Simulation summary

Q: What does transition-state theory on optB88-vdW//r²SCAN+rVV10 give for the reaction Mo(CO)2(NO)* + H2 → Mo(CO)(NO)(H2)* + CO on TiN(111), with a full layer of O in the places of the next N, and H on one O in three, carrying the product of O-H* + Mo(MeCp)(CO)2(NO) → O-Mo(CO)2(NO)* + MeCpH (0.93 nm² surface unit cell, gas-phase pressure of 10 Pa) (remark: not checked against measurements; a higher saddle may lie on the way)?
A: The log10(net TOF / s⁻¹) at 150 °C, without competing reactions is -15.5, the log10(net TOF / s⁻¹) at 250 °C, without competing reactions is -12.0, the log10(net TOF / s⁻¹) at 350 °C, without competing reactions is -9.6 and the log10(net TOF / s⁻¹) at 450 °C, without competing reactions is -7.9.

Task: estimate the transition-state theory on r²SCAN+rVV10 result for the reaction O-H* + Hf(MeCp)2Me(OMe) → O-Hf(MeCp)2(OMe)* + CH4 (Hf(MeCp)2Me(OMe) = methoxo(methyl)bis(methylcyclopentadienyl)hafnium) at a full inhibitor layer of ethanol (bound by EtOH + OH* → C2H5O* + H2O; 5.9 per nm²) on amorphous HfO₂ with 6.7×10¹⁴ OH/cm² (1.19 nm² surface unit cell, gas-phase pressure of 10 Pa) (remark: not checked against measurements; a higher saddle may lie on the way; a surface atom is drawn up, over an unknown barrier; an unconfirmed saddle; one patch of a glass that a learned potential made; with estimated vibrations).
Answer: log10(net TOF / s⁻¹) at 150 °C, without competing reactions -35.1, log10(net TOF / s⁻¹) at 250 °C, without competing reactions -29.3 and log10(net TOF / s⁻¹) at 350 °C, without competing reactions -25.4

Task: estimate the transition-state theory on rev-vdW-DF2//r²SCAN+rVV10 result for tetrakis(dimethylamido)molybdenum adsorbed on a full inhibitor layer of butanethiol (bound by BuSH → C4H9S* + ½ H2; 6.1 per nm²), less one molecule per cell, on clean W(110) surface (1.48 nm² surface unit cell, gas-phase pressure of 10 Pa) (remark: not checked against measurements; the reference layer relaxed to a lower form; with estimated vibrations).
Answer: lg θeq for molecular adsorption at 250 °C, with no reactions considered -10.7

Task: estimate the ωB97M-V//r²SCAN+rVV10 result for the reaction Cl* + MoOCl4 → MoOCl5* (bound by one of its O in the place of that Cl) on Cl-terminated α-cristobalite SiO₂(101) (4.9 Cl/nm²) (A = 1.63 nm² per cell) (remark: r2SCAN+rVV10 missed its lab check on barriers).
Answer: activation energy Ea referenced to the adsorbed state 1.69 eV and ΔE‡ relative to the separated reactants 1.15 eV